Computed values

The reaction Se-Se + H2 → Se-H + H-Se of one molecule with one Se-Se bond in amorphous As2Se3 (at one 2.36 Å bond picked as typical, with the attacked Se bonded to 1 Se and 1 As, and the leaving Se to 1 Se and 1 As at an angle of 108° to the bond, at the transition state) was studied in r²SCAN+rVV10 (remark: a learned potential made the glass; other bonds change too), where its net charge on the attacked Se by Bader partitioning equals -0.44 e, its net atomic charge of the leaving Se from Bader analysis equals -0.10 e, its net Bader charge on the reacting molecule's attacking H equals 0.10 e and its Bader charge of the transferred hydrogen equals -0.13 e.